Simulation summary

Task: estimate the PBE0-D3(BJ) result for gaseous Ir(thd)3 (thd: 2,2,6,6-tetramethyl-3,5-heptanedionato).
Answer: dipole moment 0.04 D, HOMO energy -5.62 eV, computed HOMO-LUMO gap 4.63 eV, zero-point energy 2234.9 kJ/mol, standard entropy at 298 K 1069 J/(mol K) and harmonic wavenumber of the strongest infrared band 1616 cm-1

Task: estimate the r²SCAN+rVV10 result for a surface Al atom (bonded to 3 N, and to Cl of the adsorbate; level with the adsorbate-free surface's top heavy atom) beside reacted MoO2Cl2 (split into ClMoO2 (on Al and N) and Cl (on Al)) on pristine AlN (10-10) facet (surface concentration Γ = 1.08 nm⁻²) (remark: other products may be lower).
Answer: shortest bond length Al-N 1.84 Å, longest bond length Al-N 1.92 Å and bond length Al-Cl (to the adsorbate) 2.20 Å

Task: estimate the r²SCAN+rVV10//rev-vdW-DF2 result for solid Ga(C3H9As)I3 (C3H9As has SMILES C[As](C)C) (molecular crystal, space group P-1) (remark: the same calculation in rev-vdW-DF2 missed its lab check on differences between like compounds; melting and decomposition are ignored).
Answer: log10 of the vapor pressure in Pa (25 °C) -2.6, log10 of the vapor pressure in Pa (100 °C) 1.1, log10 of the vapor pressure in Pa (150 °C) 2.9, log10 of the vapor pressure in Pa (200 °C) 4.2 and sublimation temperature at a vapor pressure of 1 Torr 400 K

Task: estimate the transition-state theory on r²SCAN+rVV10 (no better than guessing on published processes) result for the initial uptake of MoCl5 after the inhibitor 1,3-dimethylimidazol-2-ylidene (100 Pa; a full layer wherever it stays) on adsorbate-free W(110) against non-crystalline Si₃N₄ with 4.3 NH₂ and 4.3 NH per square nanometre (precursor pressure of 10 Pa) (remark: this method missed its lab check on sticking probabilities; first steps on ideal surfaces, not a film's selectivity; one patch of a glass that a learned potential made; the slab has a lower form; this approach missed its lab check on selectivity; uptake on Si3N4 may be too high; uptake on W(110) may be too high).
Answer: log10 of the uptake rate on W(110) over that on Si3N4 (250 °C) 0.0, log10 of the uptake rate on W(110) over that on Si3N4 (400 °C) 0.1 and log10 of the uptake rate on W(110) over that on Si3N4 (550 °C) 0.5

Q: What does DLPNO-CCSD(T)/CBS//B3LYP-D4 plus ωB97M-V/SMD solvation give for the aqueous cleavage of the Si-As bond of SiH2(OH)-AsH2 (a cluster model of arsenic-doped silicon) by F⁻ (plus 3 explicit H2O, etchant conc. 1 M, proceeding associatively) (remark: this method missed its lab check)?
A: The Gibbs energy of the product complex relative to the separated reactants (25 °C) is -43.6 kJ/mol.

Q: What does HSE06-D3(BJ)//r²SCAN+rVV10 give for the reaction Ge2H6(g) → GeH3* + GeH3* (dissociative adsorption) at two bonded surface atoms (bare Si and bare Si) on H/Si(110) surface, H-covered everywhere but the reaction site (lateral cell area of 1.25 nm²) (remark: not checked against measurements)?
A: The adsorption energy before reaction (negative if bound) is -0.69 eV and the reaction energy (from the separated reactants to the product, at the best site found) is -2.77 eV.

Task: estimate the r2SCAN result for an O atom (bonded to 1 In and 3 Ga; to 1 In and 2 Ga without the defect; 2.92 Å from the defect) at an O vacancy holding one H (charge +1; as H on metal; the missing O was bonded to 2 In and 2 Ga; nearest metals Ga at 1.8 Å, Ga at 2.2 Å, In at 2.3 Å, In at 2.7 Å and Ga at 3.5 Å) in In-Ga-O in the amorphous phase (In:Ga at. ratio 1:2) (remark: not checked against measurements; a learned potential made the glass; includes a lasting rearrangement of the glass; without the cell's charged background, about 0.2 eV higher per unit of positive charge; with the core hole its sign may differ).
Answer: initial-state O 1s binding-energy shift (relative to its element's mean in the defect-free film) -0.05 eV and initial-state O 1s binding-energy shift (relative to the same atom without the defect) -0.02 eV

Task: estimate the ωB97X-D3(BJ) result for gaseous PbO2⁻ (doublet, anion of: lead dioxide).
Answer: harmonic wavenumber (mode 1 of 3 in ascending order) 128 cm-1, harmonic wavenumber (mode 2 of 3 in ascending order) 368 cm-1 and harmonic wavenumber (mode 3 of 3 in ascending order) 706 cm-1

Q: What does PBE0-D3(BJ) give for gaseous AlMe2(iPr)?
A: The dipole moment is 0.20 D, the HOMO energy is -6.77 eV, the computed HOMO-LUMO gap is 6.21 eV, the zero-point energy is 428.1 kJ/mol, the standard entropy at 298 K is 429 J/(mol K) and the harmonic wavenumber of the strongest infrared band is 742 cm-1.

Q: What does PW6B95-D3(BJ)//ωB97X-D3(BJ) give for the gas-phase oxidative addition Ir(EtCp) + CH3CH2I → Ir(C2H5)(EtCp)I (remark: the same calculation in ωB97M-V missed its lab check on transition metals' reaction enthalpies; strong spin-orbit coupling is left out)?
A: The reaction enthalpy at 298 K is -385.8 kJ/mol.

Q: What does PBEsol give for the Σ57 (227)[1-10] symmetric tilt grain boundary in CsCl-type RhAl (remark: not checked against measurements)?
A: The grain boundary energy is 1.510 J/m².

Task: estimate the ωB97M(2)//PBE0-D3(BJ) result for the gas-phase reaction Al(N(CH3)2)2Br → AlH(N(CH3)2)Br + CH3NCH2 (remark: not checked against measurements).
Answer: reaction enthalpy at 298 K 165.3 kJ/mol

Task: estimate the ωB97X-D3(BJ) result for gaseous GeMe3⁻ (singlet, anion of: trimethylgermanium).
Answer: zero-point energy 2.902 eV

Q: What does r²SCAN (VASP) give for titanium occupying the silicon site at a fault with the (4,1) stacking sequence on the (0001) plane of silicon carbide (P6₃mc) (polytype 4H, Zhdanov sequence running towards the Si face, q = 0, referenced to its cubic (k) site in the bulk) (remark: not checked against measurements)?
A: The site energy (0.3 Å from the fault's middle towards the cation face, in cubic stacking) is 0.092 eV, the site energy (2.2 Å from the fault's middle towards the anion face, in cubic stacking) is 0.101 eV, the site energy (2.8 Å from the fault's middle towards the cation face, in hexagonal stacking) is 0.084 eV, the site energy (4.7 Å from the fault's middle towards the anion face, in cubic stacking) is 0.005 eV and the site energy (10.4 Å from the fault's middle towards the cation face, in hexagonal stacking) is 0.110 eV.

Q: What does rev-vdW-DF2 give for Cl₂ on the bare NiAl(110) surface (coverage 1.08 per nm², reacted: split into 2 × Cl (on Al and Ni), 1 Cl-Cl bond opened) (remark: the same calculation in r2SCAN+rVV10 missed its lab check)?
A: The reactive adsorption energy from the gas (negative if exothermic) is -3.91 eV.

Q: What does r²SCAN+rVV10 give for tetragonal Hf₀.₅Zr₀.₅O₂ in P42/nmc with Nb at 12.5% of the cation sites and cation vacancies at 3.12% of the cation sites for charge neutrality (cell and ions relaxed to zero stress, single Zr₁₄Hf₁₃Nb₄O₆₄ SQS cell) (remark: the tetragonal cell is distorted, and is tetragonal only on average)?
A: The mean Born effective charge of Nb is 6.28 e, the mean Born effective charge of Hf is 5.40 e, the mean Born effective charge of Zr is 5.40 e and the mean Born effective charge of O is -2.67 e.

Task: estimate the r²SCAN+rVV10 result for an antiparallel bilayer of SnS2 on GaS sliding from AbbA BaC to AbbA CbA stacking (sites lettered from the bottom, anions in capitals, strained to a common lattice) (remark: not checked against measurements).
Answer: lattice constant 3.612 Å, biaxial strain of the GaS layer 1.01 %, biaxial strain of the SnS2 layer -1.17 %, change in the electrostatic potential step (vacuum above minus below) 12.5 mV, switchable 2D polarization (half the magnitude of the change in the vertical dipole per area) 0.055 pC/m and interlayer binding energy (in AbbA BaC stacking) 15.42 meV/Å²

Q: What does LAK on r²SCAN geometries give for a Zn atom (bonded to 5 O; to 4 O without the defect; 3.76 Å from the defect) at interstitial H (charge +1; as a hydroxyl; nearest metals Zn at 2.3 Å, In at 2.5 Å, In at 2.6 Å, Ga at 2.8 Å and Zn at 3.0 Å) in amorphous InGaZnO4 (remark: such values missed their lab check; a learned potential made the glass)?
A: The quadrupole coupling C_Q of ⁶⁷Zn is 19.1 MHz.

Q: What does optB88-vdW//rev-vdW-DF2 give for the reaction Ta(NH2)(HI)* → Ta(NH2)* + HI* on N-terminated ε-TaN(10-11) (remark: this method puts whole depositions too far uphill)?
A: The reaction energy (each species adsorbed separately) is -0.17 eV.

Q: What does r²SCAN+rVV10 give for wurtzite AlN doped with Be on 6.25% of cation sites and charge-compensated by vacancies on 2.08% of the N sites (σ = 0, monodomain, single SQS configuration, Al₄₅Be₃N₄₇) (remark: not checked against measurements)?
A: The piezoelectric constant e33 is 1.53 C/m², the piezoelectric constant e31 is -0.54 C/m², the piezoelectric constant e15 is -0.28 C/m² and the piezoelectric constant e31,f of a clamped film is -0.99 C/m².

Task: estimate the HISS result for vacant O site in amorphous In–Zn oxide (In:Zn = 1:3) (simulation cell of 153 atoms, sample ID 4, Fermi level at the conduction band bottom, energies vs. ½O₂) (remark: a learned potential made the glass; not checked against measurements).
Answer: formation energy at the most stable site (charge +2) 3.28 eV and formation energy at the most stable site (charge 0) 3.03 eV

Q: What does r²SCAN+rVV10//rev-vdW-DF2 give for the sublimation Zn4(C2H7N2)4(Et)4(s) → Zn4(C2H7N2)4(Et)4(g) (C2H7N2 has SMILES CN(C)[NH-]) (molecular crystal, space group P21/c, 4 formula units per primitive cell) (remark: the same calculation in rev-vdW-DF2 missed its lab check on differences between like compounds)?
A: The static sublimation energy (no vibrations) is 171.6 kJ/mol and the sublimation enthalpy at 298 K (estimated as the static energy minus 2RT) is 166.6 kJ/mol.

Task: estimate the r2SCAN result for the Ru-S pair (Ru on Cu's site and S on Cu's site) in Cu (Fm-3m) (108-site supercell, 4.48 Å apart, on lattice sites 4.37 Å apart, sharing 2 host neighbours).
Answer: change in the relaxation volume on pairing -0.5 Å³, largest displacement of a host atom 0.05 Å, Bader charge of Ru -0.25 e, shortest Ru-Cu distance 2.55 Å, displacement of Ru off the lattice site 0.01 Å and Bader charge of S -0.75 e

Task: estimate the r²SCAN+rVV10 result for the etch step (*Ge)(*GeH)(*Si)SiF + HF(g) → (*GeH)(*Si)SiF2 + *GeH (HF breaking the Si-Ge back bond) on (100) surface of Si₀.₅Ge₀.₅ in the 2×1 reconstruction with one H at each end of every dimer (reacting Si initially bonded to F (1.61 Å), Si (2.36 Å), Ge (2.39 Å) and Ge (2.46 Å), breaking the 2.39 Å bond, cell area 1.22 nm²) (remark: one random arrangement of the alloy).
Answer: length of the new Si-F bond in the product 1.60 Å and length of the new Ge-H bond in the product 1.54 Å

Q: What does r²SCAN+rVV10 give for NH₂ adsorbed on bare bixbyite-structured In₂O₃(111) (non-dissociative adsorption, θ = 0.56 nm⁻²) (remark: not checked against measurements; a self-trapped state could be lower; the gap nearly closes, so it's sensitive to the cell and method; a bond of the surface opens)?
A: The adsorption energy (negative if bound) is -1.44 eV.

Q: What does r²SCAN on PBEsol geometries give for interstitial sulfur atom at the 1/2⟨111⟩ edge dislocation in molybdenum (Im-3m) (b = 1/2⟨111⟩, line direction ⟨112⟩, slip plane (110), defect spacing of 7.7 Å along the line) (remark: this method missed its lab check in other metals)?
A: The binding energy to the dislocation (positive if they attract) is 4.72 eV.

Q: What does LAK + Landauer transport give for the asymmetric 40.5° grain boundary (5 -14 3)/(-5 -13 6) (Σ23) in CsCl-type IrAl (remark: the same calculation in r2SCAN missed its lab check on pure metals' clean boundaries; a form of nearly equal energy has another resistance; may not be converged)?
A: The specific resistance is 9.47 fΩ m², the mean electron reflection probability (incident from the (5 -14 3) grain) is 73.0 %, the mean electron reflection probability (incident from the (-5 -13 6) grain) is 72.8 % and the Landauer conductance per area is 0.07703 ×10¹⁵ S/m².

Q: What does r²SCAN+rVV10 give for wurtzite GaN co-doped with Zn (6.25% of cation sites) and Mo (2.08% of cation sites) (zero pressure, single Ga₄₄Zn₃MoN₄₈ SQS realization, uniform (no nucleation or domain walls) switching through the layered hexagonal structure)?
A: The mean travel of the anions relative to the cations is 1.273 Å and the effective charge of an anion over its travel is -2.98 e.

Task: estimate the PBEsol + defect scattering theory result for a substitutional Zr atom in silver (Fm-3m).
Answer: residual resistivity in the dilute limit 13.6 μΩ cm per at.%

Task: estimate the ωB97M-V/SMD//B3LYP-D4 result for the second intermediate in the aqueous cleavage of the Si-O bond of Si(OSiH3)F2-OSiH3 (a cluster model of SiO2) by HO2⁻ (keeping its O-O bond) (3 further explicit waters, etchant at 1 mol/L, associative path; at this point: adduct).
Answer: Si-O Wiberg bond order (bond to the leaving group) 0.56, intrinsic atomic orbital charge on the central Si 1.88 e and intrinsic atomic orbital charge on the leaving O -1.01 e

Task: estimate the TASK on r²SCAN geometries result for 3C-SiC (F-43m) with P on 0.926% of the Si sites (4.5×10²⁰ cm⁻³) (periodic array of neutral dopants, at the undoped r2SCAN lattice, no spin-orbit coupling) (remark: not checked against measurements).
Answer: Fermi level above the conduction band edge (undoped host with as many electrons in jellium) 0.325 eV

Q: What does r²SCAN+rVV10 give for polar orthorhombic (Pca21) HfO2 with La on 6.25% of the cation sites and compensating vacancies on 1.56% of the O sites (stress-free, one quasi-random Hf30La2O63 cell)?
A: The mean Bader charge of La is 2.14 e, the mean Bader charge of Hf is 2.73 e and the mean Bader charge of O is -1.36 e.